O vacancy with added F near the interface of SiO2 on the polar faces of 4H-SiC, 0.9 Å into the amorphous SiO2 from interface 1, the Si face, (0001), of 4H-SiC against SiO2
functional: hybrid DFT (HSE06)
remark: one site in one model; this method missed its lab check
(+1/0) charge transition level above the VBM of 4H-SiC: 2.77 eV